Calculated properties

When the reaction Zr* + NMe3(g) → Zr(NMe3)* at a top Zr atom (originally bonded to 6 F; already out on the surface, 6.4 Å from its lattice site) on fluorinated m-ZrO<sub>2</sub>(-111) with 18.0 F/nm² (rebuilt surface structure, A<sub>cell</sub> = 1.33 nm²) is calculated with ωB97M-V//r2SCAN+rVV10 (remark: not checked against measurements; the surface has many rebuilt forms, and lower ones may exist; the surface is metastable, as it has a lower form), the reaction energy for uptake of the ligand is -1.94 eV.
We ran RPBE//r2SCAN+rVV10 on the reaction AlCl3(CO)* + CO(g) → AlCl3(CO)2* at a top Al atom (originally bonded to 3 O) on adsorbate-free α-Al<sub>2</sub>O<sub>3</sub>(0001) (simulation cell with a 1.37 nm² cross-section parallel to the surface) (remark: not checked against measurements; a state may be metastable; the last uptake includes an O atom's return to its site) and found that its reaction energy for uptake of the ligand is 0.65 eV.
We ran rev-vdW-DF2//r2SCAN+rVV10 on the reaction Ni* + F* + Si(CH3)3(OCH3)(g) → Ni(OCH3)* + SiF(CH3)3(g) at a top Ni atom (originally bonded to 5 F) on NiF2(110) (1.20 nm² cell) (remark: not checked against measurements) and found that its reaction energy for uptake of the ligand is -0.73 eV.
We ran ωB97M-V//r2SCAN+rVV10 on the reaction Zr(acnac)* + F* + Hacnac(g) → Zr(acnac)2* + HF(g) (acnac = 4-iminopent-2-en-2-olate) at a top Zr atom (originally bonded to 6 F) on β-ZrF4(100) (1.54 nm² cell) (remark: not checked against measurements; a state may be metastable; crowded by its periodic images) and found that its reaction energy for uptake of the ligand is 0.21 eV.
We ran RPBE//r2SCAN+rVV10 on the reaction Cd* + F* + SiBr4(g) → CdBr* + SiFBr3(g) at a top Cd atom (originally bonded to 7 F) on CdF2(111) (1.50 nm² cell) (remark: not checked against measurements) and found that its reaction energy for uptake of the ligand is -1.18 eV.
When the reaction Ca* + PMe3(g) → Ca(PMe3)* at a top Ca atom (originally bonded to 7 F) on CaF<sub>2</sub>(111) facet (simulation cell with a 1.52 nm² cross-section parallel to the surface) is calculated with r2SCAN+rVV10 (remark: not checked against measurements), the reaction energy for uptake of the ligand is -0.60 eV.
When the reaction Al(CH3COO)2* + F* + CH3COOH(g) → Al(CH3COO)3* + HF(g) at a top Al atom (originally bonded to 5 F) on α-AlF<sub>3</sub>(01-12) (CN = 5 site) (simulation cell with a 1.92 nm² cross-section parallel to the surface) is calculated with ωB97M-V//r2SCAN+rVV10 (remark: not checked against measurements; a state may be metastable), the reaction energy for uptake of the ligand is 0.60 eV.
We ran ωB97M-V//r2SCAN+rVV10 on the reaction Ti(CH3COO)2* + CH3COOH(g) → Ti(CH3COO)3* + H* (on O) at a top Ti atom (originally bonded to 5 O) on unmodified anatase TiO<sub>2</sub>(101) (simulation cell with a 1.55 nm² cross-section parallel to the surface) (remark: not checked against measurements; a state may be metastable) and found that its reaction energy for uptake of the ligand is -1.06 eV.
When the reaction Sn(THF)* + THF(g) → Sn(THF)2* at a top Sn atom (originally bonded to 6 F) on SnF4(001) (1.65 nm² cell) is calculated with RPBE//r2SCAN+rVV10 (remark: not checked against measurements; a state may be metastable), the reaction energy for uptake of the ligand is 1.10 eV.
When the reaction Y(acac)2* + F* + Sn(acac)2(g) → Y(acac)3* + SnF(acac)(g) at the added Y atom (originally bonded to 6 F) on YF3(010) with one added YF3 unit (1.66 nm² cell) is calculated with r2SCAN+rVV10 (remark: not checked against measurements), the reaction energy for uptake of the ligand is -0.06 eV.
We ran rev-vdW-DF2//r2SCAN+rVV10 on the reaction Sc* + F* + CH3OH(g) → Sc(OCH3)* + HF(g) at a top Sc atom (originally bonded to 6 F) on six-coordinated surface site of ScF<sub>3</sub>(100) (simulation cell with a 1.62 nm² cross-section parallel to the surface) (remark: not checked against measurements) and found that its reaction energy for uptake of the ligand is 0.34 eV.
We ran RPBE//r2SCAN+rVV10 on the reaction GaBr* + F* + HBr(g) → GaBr2* + HF(g) at the added Ga atom (originally bonded to 6 F) on GaF<sub>3</sub>(01-12) carrying one additional GaF<sub>3</sub> formula unit (simulation cell with a 2.01 nm² cross-section parallel to the surface) (remark: not checked against measurements; a state may be metastable) and found that its reaction energy for uptake of the ligand is -0.20 eV.
We ran HSE06-D3(BJ)//r2SCAN+rVV10 on the reaction Zn* + F* + CH3COOH(g) → Zn(CH3COO)* + HF(g) at a top Zn atom (originally bonded to 5 F) on ZnF<sub>2</sub>(110) facet (simulation cell with a 1.65 nm² cross-section parallel to the surface) (remark: not checked against measurements) and found that its reaction energy for uptake of the ligand is -0.65 eV.
When the reaction Co* + F* + Sn(acac)2(g) → Co(acac)* + SnF(acac)(g) at a top Co atom (originally bonded to 5 F) on CoF<sub>2</sub>(110) facet (simulation cell with a 1.25 nm² cross-section parallel to the surface) is calculated with r2SCAN+rVV10 (remark: not checked against measurements), the reaction energy for uptake of the ligand is -0.89 eV.
When the reaction Cu(CNCH3)* + CNCH3(g) → Cu(CNCH3)2* at a top Cu atom (originally bonded to 4 Cl) on CuCl<sub>2</sub>(001) facet (simulation cell with a 1.67 nm² cross-section parallel to the surface) is calculated with RPBE//r2SCAN+rVV10 (remark: not checked against measurements; a lower magnetic state may exist; a state may be metastable; a structure isn't fully relaxed; another spin state is close in energy; includes a change of distant moments; its electronic state is in doubt), the reaction energy for uptake of the ligand is 0.37 eV.
We ran rev-vdW-DF2//r2SCAN+rVV10 on the reaction Fe(acac)* + F* + Hacac(g) → Fe(acac)2* + HF(g) at a top Fe atom (originally bonded to 5 F) on FeF<sub>3</sub>(01-12) at its fivefold site (simulation cell with a 1.33 nm² cross-section parallel to the surface) (remark: not checked against measurements; a state may be metastable; crowded by its periodic images) and found that its reaction energy for uptake of the ligand is 0.53 eV.
When the reaction Ga(Me2amd)* + Cl* + H(Me2amd)(g) → Ga(Me2amd)2* + HCl(g) (Me2amd = N,N'-dimethylacetamidinate) at a top Ga atom (originally bonded to 3 N and 2 Cl) on GaN(0001) with 75 % Cl coverage relative to top-layer Ga (simulation cell with a 1.05 nm² cross-section parallel to the surface) is calculated with r2SCAN+rVV10 (remark: not checked against measurements; a state may be metastable; the polar slab has an unscreened field), the reaction energy for uptake of the ligand is 2.88 eV.
When the reaction Zr(tfac)* + F* + Htfac(g) → Zr(tfac)2* + HF(g) (tfac = trifluoroacetylacetonate) at the added Zr atom (originally bonded to 6 F) on β-ZrF<sub>4</sub>(100) with one added ZrF<sub>4</sub> unit (simulation cell with a 1.54 nm² cross-section parallel to the surface) is calculated with ωB97M-V//r2SCAN+rVV10 (remark: not checked against measurements), the reaction energy for uptake of the ligand is -0.52 eV.
When the reaction Hf* + PMe3(g) → Hf(PMe3)* at a top Hf atom (originally bonded to 6 F) on amorphous HfOF<sub>2</sub> (a-HfOF<sub>2</sub>) (simulation cell with a 1.39 nm² cross-section parallel to the surface) is calculated with r2SCAN+rVV10 (remark: not checked against measurements; one site of one small amorphous model), the reaction energy for uptake of the ligand is -1.30 eV.
We ran rev-vdW-DF2//r2SCAN+rVV10 on the reaction Co(NH3)* + NH3(g) → Co(NH3)2* at the added Co atom (originally bonded to 4 Cl) on CoCl<sub>2</sub>(10-14) carrying one additional CoCl<sub>2</sub> formula unit (simulation cell with a 1.49 nm² cross-section parallel to the surface) (remark: not checked against measurements; its electronic state is in doubt) and found that its reaction energy for uptake of the ligand is -0.85 eV.
We ran RPBE//r2SCAN+rVV10 on the reaction Si(tfac)2* + Htfac(g) → Si(tfac)3* + H* (on O) (tfac = trifluoroacetylacetonate) at a top Si atom (originally bonded to 4 O) on amorphous SiO2 with 1.4 free OH per nm² (1.45 nm² cell) (remark: not checked against measurements; a state may be metastable; another Si also takes a fifth neighbour, which the equation doesn't show; crowded by its periodic images; one patch of a glass that a learned potential made; the site is in a strained three-membered ring; the surface is metastable, as it has a lower form) and found that its reaction energy for uptake of the ligand is 0.57 eV.
When the reaction Mg(NH2)* + F* + NH3(g) → Mg(NH2)2* + HF(g) at a top Mg atom (originally bonded to 5 F) on MgF<sub>2</sub>(110) facet (simulation cell with a 1.58 nm² cross-section parallel to the surface) is calculated with ωB97M-V//r2SCAN+rVV10 (remark: not checked against measurements; a state may be metastable), the reaction energy for uptake of the ligand is 1.78 eV.